Formula, Space group, Case, Functional, Remark, Result
"a-InGaZnO4 (low density, 5.24 g/cc)", -, "In atom (bonded to 5 O at 2.09 to 2.31 Å), defect-free, quenched sample 5", DFT-r2SCAN, "such values missed their lab check, which had only other elements; a learned potential made the glass", ¹¹⁵In quadrupolar coupling constant C_Q -188 MHz; asymmetry ηQ of the quadrupole coupling tensor 0.55
"breaking of the Ge-O bond in a cluster model of GeO2, GeCl(OH)2-OGeH3, on reaction with OH⁻ in the aqueous phase", -, "3 further explicit waters, etchant at 1 mol/L, associative path", r²SCAN-D4/SMD//B3LYP-D4, this method missed its lab check; the change with temperature is unreliable, per-bond log10 TST rate (rate in s⁻¹) for 1 M etchant at T = 80 °C 4.5
glassy Ga2O3, -, "O atom (bonded to 3 Ga; 3.57 Å from the defect) at interstitial H (charge -1; as a hydroxyl; nearest metals Ga at 2.0 Å, Ga at 2.5 Å, Ga at 2.5 Å, Ga at 3.1 Å and Ga at 3.7 Å)", HSE06 on r²SCAN geometries, "such values missed their lab check; a learned potential made the glass; metals trap two of the electrons, and in HSE06 such forms are almost never as stable as charge +1", ¹⁷O C_Q 4.55 MHz
clean Au(111) single-crystal surface, -, "ordered monolayer of the thiol C12H10S (R-SH → RS* + ½ H2, R = biphenyl-4-yl), 3.43 molecules per nm², 1 per cell", rev-vdW-DF2, this kind of calculation missed its lab check; without the metal adatoms that real thiolates bind; without the herringbone reconstruction, "film thickness from the topmost atom of the uncoated substrate to the topmost atom of the monolayer, ignoring hydrogen 8.0 Å"
bixbyite In2O3, Ia-3, "Cu migration by the interstitial mechanism, path: the lowest for long-range travel, charge +2", DFT-r2SCAN, a rival form or path lies close; the supercell may bias an open shell's anisotropy; not checked against measurements, "minimum ∂Em/∂ε_biax over orientations, (001) plane, tensile strain positive -63 meV/%; highest slope of migration energy vs. tensile biaxial strain in the (001) plane among hop orientations -32 meV/%; lower limit over orientations of the slope of hopping barrier versus tensile strain, uniaxial loading along [110] -40 meV/%; max. dE_m/dε over orientations (uniaxial stress ∥ [110], tensile ε > 0) -1 meV/%"
"hydroxylated monoclinic HfO2(-111), with 2.3 terminal OH and 2.3 bridging OH per nm²", -, "reaction O-H* + (O)2Hf(NMe2)2* → (O)3Hf(NMe2)* + HNMe2 (later ligand exchange; following O-H* + Hf(NMe2)4 → O-Hf(NMe2)3* + HNMe2 and then O-H* + O-Hf(NMe2)3* → (O)2Hf(NMe2)2* + HNMe2; the grafted Hf is bonded to four O of the surface), 1.31 nm² cell", transition-state theory on RPBE//r²SCAN+rVV10, r2SCAN+rVV10 missed its lab check on barriers; may be largely strain; the products lie above the transition state, "base-10 logarithm of the rate constant (s⁻¹) at 100 °C, with the start of the path as the reference state 2.5; base-10 logarithm of the rate constant (s⁻¹) at 200 °C, with the start of the path as the reference state 4.6; base-10 logarithm of the rate constant (s⁻¹) at 300 °C, with the start of the path as the reference state 5.9; base-10 logarithm of the rate constant (s⁻¹) at 400 °C, with the start of the path as the reference state 6.9"
dissociation of adsorbed Al(CH3)2Br into adsorbed Al(CH3)2 and Br on Mo(321), -, -, RPBE//rev-vdW-DF2, this method puts whole depositions too far uphill, "energy change of the surface reaction, each species adsorbed on its own -0.95 eV"
cyclo[C(CH2CH3)(Si)CHCHCHCH] adsorbed on Si-terminated NiSi2(111), -, -, optB88-vdW//rev-vdW-DF2, the same calculation in rev-vdW-DF2 missed its lab check, "formation energy (gas-phase references: CH4, SiH4, H2) 6.30 eV"
amorphous In-Ga-Zn-O (In:Ga:Zn = 3:1:2), -, "O atom (bonded to 2 In and 2 Zn; 2.75 Å from the defect) at an O vacancy holding two H (charge +2; as one H on metal and a hydroxyl; the missing O was bonded to 4 In; nearest metals In at 2.0 Å, In at 2.2 Å, In at 2.3 Å, In at 2.5 Å and Ga at 3.5 Å)", LAK on r²SCAN geometries, such values missed their lab check; a learned potential made the glass; includes a lasting rearrangement of the glass, ¹⁷O C_Q -1.76 MHz
"germanium (100) surface, 2×1 dimer reconstruction, with one hydrogen atom on each dimer atom", -, "reaction Ge-H* + SiH4 → Ge-SiH3* + H2, 1.28 nm² cell", rev-vdW-DF2//r²SCAN+rVV10, not checked against measurements; other bonds change too, adsorbed-product state energy with respect to the isolated reactants -0.36 eV; E(separated products) − E(separated reactants) -0.33 eV; energy of desorption of the volatile product 0.03 eV
intermediate in the aqueous cleavage of the Si-O bond of SiH(OH)2-OSiH3 (a cluster model of hydrogen silsesquioxane) by OH⁻, -, "3 further explicit waters, etchant at 1 mol/L, associative path; at this point: adduct", ωB97M-V/SMD//B3LYP-D4, -, bond order (Wiberg) of the Si–O linkage to the departing fragment 0.53; IAO partial charge of the central Si 1.62 e; IAO partial charge of the leaving oxygen atom -1.05 e
NbP, No. 109, "freestanding nanowire (growth direction [110], diameter 0.78 nm), 14 atoms per repeat, as Nb7P7, 300 K, current along the wire", PBEsol on rescaled r²SCAN geometries, not checked against measurements, ballistic conductance G with a rigid -0.2 eV shift of the Fermi level 5.15 G₀; ballistic conductance G with a rigid -0.1 eV shift of the Fermi level 4.55 G₀; ballistic conductance G with a rigid +0.1 eV shift of the Fermi level 3.96 G₀; ballistic conductance G with a rigid +0.2 eV shift of the Fermi level 3.07 G₀
Ga_Co defect 0.7 Å beneath the Si-terminated (111) surface of CoSi2, -, Ga relaxes off the site, RPBE on rescaled rev-vdW-DF2 geometries, the same calculation in rev-vdW-DF2 missed its lab check on pure metals; the thin clean slab is slightly more stable with its upper planes slid, E_f(Ga_Co) vs. GaH3(g) − 3/2 H2(g) and FM solid Co -0.16 eV; segregation energy relative to the equivalent site 3.8 Å below the surface (negative if this site is favored) -1.28 eV
"tetragonal P42/nmc phase of ZrO2 in which yttrium replaces 12.5% of the cations, filling consecutive cation planes normal to the polar phase's b axis one at a time, and 3.12% of the oxygen atoms are removed for charge balance", -, "stress-free, Zr28Y4O62 cell", HSE06 on r²SCAN+rVV10 geometries, the same calculation in r2SCAN+rVV10 missed its lab check; the polar phase is strongly distorted, ΔE relative to the polar Pca2_1 phase -13.7 meV per formula unit
gas-phase dissociative electron attachment e⁻ + Ni(CO)2(CNMe) → Ni(CO)(CNMe)⁻ + CO, -, CNMe: methyl isocyanide, B2GP-PLYP-D3(BJ)//ωB97X-D3(BJ), not checked against measurements; the double hybrid and the other functionals disagree; spin-contaminated, thermochemical onset at 0 K 1.95 eV
RhCl adsorbed on RhAl(110) exposing both Al and Rh atoms, -, -, rev-vdW-DF2, -, closest Rh(ads)–Al(surf) contact 2.33 Å; minimum Rh-Rh bond length between adsorbate and surface 2.70 Å; closest Cl(ads)–Rh(surf) contact 2.52 Å; intra-adsorbate Rh–Cl bond length 2.38 Å